rhombohedral Zr₂Hf₂C₃N (R3̄m), substitutional Bi on the Hf site (Bi_Hf), 1/8 substitution by DFT (LDA) → density of states within about 0.4 eV of the Fermi energy 0.142 states/eV per atom